When the third transition state in the aqueous cleavage of the Si-N bond of Si(OSiH3)(NH2)2-NHSiH3 (a cluster model of silicon oxynitride) by H3PO4 with H3O⁺ (3 further explicit waters, etchant at 1 mol/L, its parts already together, associative path; at this point: H transfer) is calculated with ωB97M-V/SMD//B3LYP-D4, the Si-N Wiberg bond order (bond to the leaving group) is 0.68, the intrinsic atomic orbital charge on the central Si is 1.74 e and the intrinsic atomic orbital charge on the leaving N is -1.19 e.
We ran ωB97M-V/SMD//B3LYP-D4 on the third intermediate in the aqueous cleavage of the Si-N bond of Si(NH2)2-NH in the ring Si(NH2)2NH(SiH2NH)3 (a cluster model of silicon nitride) by acid hydrolysis with H3O⁺ (3 further explicit waters, etchant at 1 mol/L, associative path; at this point: adduct) and found that its Si-N Wiberg bond order (bond to the leaving group) is 0.76, its intrinsic atomic orbital charge on the central Si is 1.73 e, its intrinsic atomic orbital charge on the leaving N is -1.18 e and its Si-O Wiberg bond order (new bond) is 0.73.
When the second saddle point along the path for aqueous-phase Si–N cleavage by H₂F₃⁻ in a Si(NH₂)F₂–NHSiH₃ cluster representing silicon nitride (3 further explicit waters, etchant at 1 mol/L, associative path; at this point: 3 H transfers) is calculated with ωB97M-V/SMD//B3LYP-D4, the Si-N Wiberg bond order (bond to the leaving group) is 0.73, the intrinsic atomic orbital charge on the central Si is 1.91 e and the intrinsic atomic orbital charge on the leaving N is -1.18 e.
We ran ωB97M-V/SMD//B3LYP-D4 on the first TS of Si-N bond scission by HF in aqueous solution (SiF₃-NHSiH₃ cluster model of silicon nitride) (1 further explicit water, etchant at 1 mol/L, associative path; at this point: Si-F forms and H transfer) and found that its Si-N Wiberg bond order (bond to the leaving group) is 0.84, its intrinsic atomic orbital charge on the central Si is 2.03 e, its intrinsic atomic orbital charge on the leaving N is -1.21 e and its Si-F Wiberg bond order (forming bond) is 0.20.
We ran ωB97M-V/SMD//B3LYP-D4 on the second saddle point along the reaction path for Si–N bond rupture by H₃PO₄ in water-solvated SiF₃-N(CH₃)SiH₃ (cluster model for SiCN) (3 further explicit waters, etchant at 1 mol/L, associative path; at this point: H transfer) and found that its Si-N Wiberg bond order (bond to the leaving group) is 0.63, its intrinsic atomic orbital charge on the central Si is 1.98 e and its intrinsic atomic orbital charge on the leaving N is -0.93 e.
When Si(NH₂)₃-NH₂ + F⁻ (aq), TS3 of Si-N cleavage, silicon nitride cluster model (6 further explicit waters, etchant at 1 mol/L, associative path; at this point: Si-N breaks) is calculated with ωB97M-V/SMD//B3LYP-D4, the Si-N Wiberg bond order (bond to the leaving group) is 0.09, the intrinsic atomic orbital charge on the central Si is 1.84 e and the intrinsic atomic orbital charge on the leaving N is -0.86 e.
When the second transition state in the aqueous cleavage of the Si-N bond of Si(NH2)(OH)2-NH2 (a cluster model of silicon nitride) by F⁻ with NH4⁺ (3 further explicit waters, etchant at 1 mol/L, its parts already together, associative path; at this point: H transfer) is calculated with ωB97M-V/SMD//B3LYP-D4, the Si-N Wiberg bond order (bond to the leaving group) is 0.59, the intrinsic atomic orbital charge on the central Si is 1.83 e and the intrinsic atomic orbital charge on the leaving N is -0.90 e.
We ran ωB97M-V/SMD//B3LYP-D4 on the first intermediate in the aqueous cleavage of the Si-N bond of SiF3-NHBH2 (a cluster model of SiBN) by HF (3 further explicit waters, etchant at 1 mol/L, associative path; at this point: adduct) and found that its Si-N Wiberg bond order (bond to the leaving group) is 0.69, its intrinsic atomic orbital charge on the central Si is 2.02 e and its intrinsic atomic orbital charge on the leaving N is -0.97 e.
We ran ωB97M-V/SMD//B3LYP-D4 on the third intermediate in the aqueous cleavage of the Si-N bond of Si(CH3)(NH2)2-NHSiH3 (a cluster model of SiCN) by HF with H3PO4 (3 further explicit waters, etchant at 1 mol/L, its parts already together, associative path; at this point: adduct) and found that its Si-N Wiberg bond order (bond to the leaving group) is 0.44, its intrinsic atomic orbital charge on the central Si is 1.69 e and its intrinsic atomic orbital charge on the leaving N is -0.92 e.
We ran ωB97M-V/SMD//B3LYP-D4 on the second intermediate in the aqueous cleavage of the Si-N bond of Si(NH2)(OH)2-NH2 (a cluster model of silicon nitride) by water (helped by H3PO4) (3 further explicit waters, etchant at 1 mol/L, associative path; at this point: adduct) and found that its Si-N Wiberg bond order (bond to the leaving group) is 0.74 and its intrinsic atomic orbital charge on the leaving N is -1.01 e.
We ran ωB97M-V/SMD//B3LYP-D4 on the intermediate along the hydrolytic pathway breaking the Si-N bond of Si(OH)₃-N(CH₃)SiH₃ (cluster model for SiCN) by water in aqueous medium (3 further explicit waters, in pure water, associative path; at this point: adduct) and found that its Si-N Wiberg bond order (bond to the leaving group) is 0.41, its intrinsic atomic orbital charge on the central Si is 1.81 e and its intrinsic atomic orbital charge on the leaving N is -0.79 e.
When intermediate 2 of the SiF₃-NHSiH₃ + H₃PO₄ reaction (Si–N cleavage, aqueous, silicon nitride cluster model) (4 further explicit waters, etchant at 1 mol/L, associative path; at this point: adduct) is calculated with ωB97M-V/SMD//B3LYP-D4, the Si-N Wiberg bond order (bond to the leaving group) is 0.48, the intrinsic atomic orbital charge on the central Si is 2.01 e, the intrinsic atomic orbital charge on the leaving N is -0.96 e and the Si-O Wiberg bond order (new bond) is 0.65.